First-principles data

Cs2ZnSnTe4 in I-42m by HSE06 → elastic stiffness coefficient c44 6.55 GPa, Poisson's ratio (Voigt–Reuss–Hill average) 0.267, longitudinal wave velocity of the polycrystalline aggregate 2.267 km/s, transverse acoustic velocity v_T in polycrystalline form 1.279 km/s, elastic-constant Debye temperature T_D 124.3 K
FrAgSnF6 in P312 by r²SCAN → elastic stiffness coefficient c44 9.54 GPa, Poisson's ratio (Voigt–Reuss–Hill average) 0.400, longitudinal wave velocity of the polycrystalline aggregate 2.466 km/s, transverse acoustic velocity v_T in polycrystalline form 1.005 km/s, elastic-constant Debye temperature T_D 120.1 K
MgIrZn in I4mm by PET-OMAD-S (machine-learned potential) → elastic stiffness coefficient c44 84.71 GPa, Poisson's ratio (Voigt–Reuss–Hill average) 0.282, longitudinal wave velocity of the polycrystalline aggregate 4.237 km/s, transverse acoustic velocity v_T in polycrystalline form 2.335 km/s, elastic-constant Debye temperature T_D 316.3 K
PdWP2 in P63/mmc by PBEsol → elastic stiffness coefficient c44 112.8 GPa, Poisson's ratio (Voigt–Reuss–Hill average) 0.326, longitudinal wave velocity of the polycrystalline aggregate 5.569 km/s, transverse acoustic velocity v_T in polycrystalline form 2.830 km/s, elastic-constant Debye temperature T_D 384.6 K